ZrPtSSe3 (space group Pm) by rVV10 -> heat of formation -0.83 eV/atom
tetragonal Hf-Pd compound Hf4Pd (space group I4/mmm) by DFT-r2SCAN -> heat of formation -0.28 eV/atom
tetragonal rubidium sodium niobium oxide Rb2NaNbO4 (space group I-42m) by DFT-HSE06 -> heat of formation -2.20 eV/atom
cubic calcium tungsten indium oxide Ca2WInO6 (space group Fm-3m) by DFT-r2SCAN -> heat of formation -2.43 eV/atom
Mg4Pd3Cd (space group R-3m) by PET-MAD-S 1.6 (machine-learned potential) -> heat of formation -0.58 eV/atom
hexagonal indium copper aluminum germanide In3CuAl3Ge2 (space group P-62m) by DFT-HSE06 -> heat of formation 0.08 eV/atom
tetragonal Na2CdSiSe4 (space group I-42m) by DFT-PBEsol -> heat of formation -0.70 eV/atom
K3ErV2O8 (space group P-3m1) by DFT-PBEsol -> heat of formation -2.58 eV/atom
monoclinic ordered Ba3As1.5P0.5 (space group Cm) by DFT-HSE06 (remark: doubtful: it includes the strain energy of another functional's geometry) -> heat of formation -1.21 eV/atom
hexagonal Ce-Pt-Zn compound CePt2Zn3 (space group P6/mmm) by MS-B86bl (remark: doubtful: it includes the strain energy of another functional's geometry) -> heat of formation -0.68 eV/atom
monoclinic magnesium zinc tungsten oxide MgZn3W4O16 (space group C2) by DFT-r2SCAN -> heat of formation -2.28 eV/atom
tetragonal Mn-Pt compound MnPt7 (space group I4/mmm) by SOGGA11 (remark: doubtful: it includes the strain energy of another functional's geometry) -> heat of formation -0.20 eV/atom
Cs5CoSeO2 (space group P4/mmm) by DFT-r2SCAN -> heat of formation -1.24 eV/atom
Mn4SnSe8 (space group R-3m), spins ferromagnetic by rMS-RPBEl (remark: doubtful: it includes the strain energy of another functional's geometry) -> heat of formation -0.47 eV/atom
rhombohedral In2B2P3Sb (space group R3m) by DFT-r2SCAN -> heat of formation 0.05 eV/atom
tetragonal calcium metaantimonate (space group P4/mmm) by SCAN (remark: doubtful: it includes the strain energy of another functional's geometry) -> heat of formation -1.97 eV/atom